First-principles data

GaLuLa2O6 (P2_1/c) was studied in PBE, where its formation energy per atom equals -3.03 eV/atom.

PtZnLu2O6 (P2_1/c) was studied in r2SCAN, where its magnetic moment equals 0.00 μB per atom.

Within r2SCAN+D4, tetragonal yttrium oxide chloride is found to have a magnetic moment of 0.00 μB per atom.

Within r2SCAN+rVV10, Th2Te2BrCl3 (Cm) is found to have a theoretical E_gap of 1.28 eV.

Within r2SCAN, AuCsAs2 (R-3) is found to have a volume per atom of 35.1 Å3/atom.

LaZnPb (P63/mmc) was studied in r2SCAN, where its ρ_calc equals 8.38 g cm⁻³, its decomposition energy (negative if stable) equals -58 meV/atom, its cohesive energy E_c equals 3.40 eV/atom and its electronic density of states at the Fermi level N(E_F) equals 0.09 per eV per atom.

InKO2 (I-42d) (compare: structure) was studied in PBEsol, where its V_0 (PBEsol) equals 17.79 Å3/atom and its formation energy calculated with the PBEsol functional equals -1.547 eV/atom.

Within r2SCAN+rVV10, SnMnNa2Te4 (C2) is found to have a K_0 of 18 GPa.